DFT results

MoTaS3Se (space group P3m1) | PBE+D3(BJ) | formation energy: -0.98 eV atom⁻¹
AlFeBi2O6 (space group P4/mmm) | r2SCAN meta-GGA (remark: doubtful: it includes the strain energy of another functional's geometry) | formation energy: -1.68 eV atom⁻¹
Bi3TeSe2 (space group P-3m1) | PET-OMat-S+D3(BJ) (machine-learned potential) | formation energy: -0.26 eV atom⁻¹
Au8PdMg3 (space group P-4m2) | GGA-PBEsol | formation energy: -0.25 eV atom⁻¹
ordered InAs0.5Sb0.5 (space group P-4m2) | PBE+D3 | formation energy: -0.17 eV atom⁻¹
MoReTe4, 2D form | rev-vdW-DF2 | formation energy: 0.07 eV atom⁻¹
Hg2FI (space group I4mm) | SevenNet-0 (machine-learned potential) | formation energy: -0.74 eV atom⁻¹
ordered NiGe0.25Si0.75 (space group Pm) | r2SCAN meta-GGA (remark: doubtful: it includes the strain energy of another functional's geometry) | formation energy: -0.41 eV atom⁻¹
ordered Sn0.25Ge0.25Si0.5Te2 (space group P3) | r2SCAN meta-GGA | formation energy: 0.21 eV atom⁻¹
alpha-Pb3SO6 | GGA-PBEsol (remark: doubtful: it includes the strain energy of another functional's geometry) | formation energy: -1.37 eV atom⁻¹; vs measured: formation enthalpy = -334.4 kcal/mol (298 K)
NbScSr2O6 (space group Amm2) | GGA-PBEsol | formation energy: -3.18 eV atom⁻¹
Nb8C5 (space group R-3m) | GGA-PBEsol | formation energy: -0.61 eV atom⁻¹
ScYN2 (space group I41/amd) | GGA-PBEsol | formation energy: -1.93 eV atom⁻¹
CrCuTe2 (space group P-4m2) | GGA-PBEsol | formation energy: 0.12 eV atom⁻¹
ScLiO2 (space group Pnma) | GGA-PBEsol | formation energy: -3.02 eV atom⁻¹
IrCo (space group P4/nmm), P4/nmm chemical order, 17% hetero-pairs | PET-OMat-S (machine-learned potential) | formation energy: 0.05 eV atom⁻¹
Mg8YCs (space group C2/m) | r2SCAN meta-GGA (remark: doubtful: it includes the strain energy of another functional's geometry) | formation energy: 0.17 eV atom⁻¹
TiV2Ta2C5 (space group I4/mmm) | r2SCAN meta-GGA | formation energy: -0.70 eV atom⁻¹
Cr2FeTe4 (space group Fd-3m) | r2SCAN meta-GGA | formation energy: -0.31 eV atom⁻¹
ordered Mg0.4Zn0.6S0.6Se0.4 (space group R3m) | PET-MAD-S 1.6 (machine-learned potential) | formation energy: -1.18 eV atom⁻¹
AsAl2BN4 (space group Cm) | PBE+D3 (remark: doubtful: it includes the strain energy of another functional's geometry) | formation energy: -0.55 eV atom⁻¹
AlGd2Ge6 (space group C2/m) | PBE+U | formation energy: -0.40 eV atom⁻¹
Mg2Mn6CN (space group P4/mmm) | GGA-PBE | formation energy: -0.09 eV atom⁻¹
ordered Sn0.4Ge0.3Si0.3 (space group Imm2) | PET-OMAD-S (machine-learned potential) | formation energy: 0.10 eV atom⁻¹
ordered Ge2.5Si0.5N4 (space group I-4) | rev-vdW-DF2 | formation energy: -0.24 eV atom⁻¹
Al2LaPrSi2 (space group Imm2) | GGA-PBE | formation energy: -0.67 eV atom⁻¹
B2Al2P3As (space group Amm2) | GGA-PBE | formation energy: -0.20 eV atom⁻¹
NiPdGeSi (space group Pmn21) | GGA-PBEsol | formation energy: -0.47 eV atom⁻¹
LiNaSO4 (space group P63) | r2SCAN meta-GGA (remark: doubtful: it includes the strain energy of another functional's geometry) | formation energy: -2.01 eV atom⁻¹
ordered Hf0.25Zr0.75Se2 (space group P1) | GGA-PBEsol | formation energy: -1.26 eV atom⁻¹
MoCr3O8 (space group Pm) | r²SCAN+rVV10 (remark: doubtful: it includes the strain energy of another functional's geometry) | formation energy: -2.17 eV atom⁻¹
AlInSc4N6 (space group Cm) | PET-OMAD-S (machine-learned potential) | formation energy: -1.53 eV atom⁻¹